DFT results

amorphous HfO2 with 6.7 OH per nm², then modified (OH replaced by Br: 0.8 per nm²), recoil ejection of Br from the surface, kick along the outward normal to the Br atom, which has 1 Br-Hf bond to the surface and is outermost, 1.19 nm² cell at 0 K
functional: r2SCAN molecular dynamics
remark: not checked against measurements; it probably comes clear as an ion, and the cost of making it neutral is counted; a learned potential made the glass
estimated outward translational energy of the desorbed Br atom after a recoil of 5.808 eV: 0.11 eV